Calculated properties

Gd3BiO6 (P-3m1, #164)
functional: DFT (r2SCAN)
net magnetic moment μ: 0.00 Bohr magnetons per atom

SrPd7ClF15 (R3, #146)
functional: DFT (r2SCAN)
net magnetic moment μ: 0.08 Bohr magnetons per atom

Cd4(OH)S3Cl (P21/m), (001) surface
functional: r²SCAN+rVV10
E_vac − E_VBM (semilocal DFT): 7.25 eV
EA (semi-local DFT): 5.51 eV

Ti5Al3N3 (P3m1, #156), compare: mixture
functional: PBEsol against the same mixture relaxed again
PBEsol energy relative to the mixture of competing phases: 52 meV per atom

CsSc4Ir12Zn2Sn2 (P4/mmm, #123)
functional: DFT (r2SCAN)
shear modulus G: 61 GPa
Young modulus: 151 GPa

AgGaSi3H2Br2Cl (P-1, #2)
functional: a search for surface states (r²SCAN)
calculated energy range of the band gap covered by surface states: 0.00 eV
calculated extension of filled surface states into the gap from the valence band edge: 0.00 eV
calculated intrusion of empty surface bands into the bulk gap: 0.00 eV

Ba3Rh2O9 (R-3c, #167), ion: Cu, by: interstitial, directions: 1
functional: a search for hops corrected in HSE06 (with a learned potential, which alone relaxed some or all structures)
copper interstitial migration energy along the most favorable pathway (HSE06): 1.80 eV

Ag2HgGeS4 (Pc, #7)
functional: DD-RSH-CAM with spin-orbit coupling
calculated Eg: 1.93 eV

NiV2O4 (Imma)
functional: DFT (r2SCAN)
calculated density: 5.12 g cm⁻³
cohesive energy (E_coh): 5.81 eV/atom

Ca3V17O20 (R-3m, #166)
functional: r²SCAN+U
shear modulus G: 108 GPa
Young modulus: 267 GPa

Lu4Si9O3N14 (Cm, #8)
functional: DFT (r2SCAN)
calculated lowest direct bandgap: 3.62 eV

double perovskite Ba2MgUO6(110), on: anion
functional: DFT (r2SCAN)
H adsorption energy at an anion site: -0.61 eV